Simulation summary

PET-MAD-S 1.6 (machine-learned potential) gives In2Ga2PAs3 (010) in Cm, monoclinic (6.2 Å thick film) a specific surface energy of 0.64 J/m2.
PBEsol gives WSn2 (0001) in P6222, hexagonal (15.0 Å thick film) (remark: doubtful: it includes the strain energy of another functional's geometry) a specific surface energy of 1.04 J/m2.
PET-OMat-S (machine-learned potential) gives TaW (100) in Cmmm, orthorhombic (11.2 Å thick film) a specific surface energy of 3.29 J/m2.
LDA predicts that PtPdGeSi (100) in Pmn21, orthorhombic (3.6 Å thick film) (remark: doubtful: it includes the strain energy of another functional's geometry) has a specific surface energy of 1.31 J/m2.
SevenNet-0 (machine-learned potential) predicts that NbAs2 (010) in C2/m, monoclinic (6.8 Å thick film) has a specific surface energy of 1.26 J/m2.
r2SCAN+rVV10 predicts that B11 ZrAg (001) in P4/nmm, tetragonal (13.1 Å thick film) has a specific surface energy of 2.68 J/m2.
PBE gives the (010) surface of ScVB2 in P21/m (4.6 Å film) (remark: doubtful: it includes the strain energy of another functional's geometry) a specific surface energy of 2.55 J/m2.
PBEsol predicts that Na3I2Br (11-20) in P-6m2, hexagonal (4.3 Å thick film) has a specific surface energy of 0.14 J/m2.
r2SCAN gives GeO2 (100) in P43212, tetragonal (10.0 Å thick film) (remark: doubtful: it includes the strain energy of another functional's geometry) a specific surface energy of 0.53 J/m2.
rigid-ion Morse (force field) predicts that ZrO2 (100) in P42/nmc, tetragonal (7.2 Å thick film) (remark: doubtful) has a specific surface energy of 2.43 J/m2. When ZrO2 (tetragonal, P42/nmc) is measured, the mean surface energy is 0.9 J/m² (nanostructure, surface enthalpy, nanocrystalline samples, area from XRD crystallite size, oxide melt solution calorimetry).
PBEsol gives AuCuFe2Bi2 (001) in P-4m2, tetragonal (22.7 Å thick film) (remark: doubtful: it includes the strain energy of another functional's geometry) a specific surface energy of 0.67 J/m2.
vdW-DF-cx gives the (11-20) surface of NiPt in P-6m2 (8.0 Å film) (remark: doubtful: it includes the strain energy of another functional's geometry) a specific surface energy of 2.64 J/m2.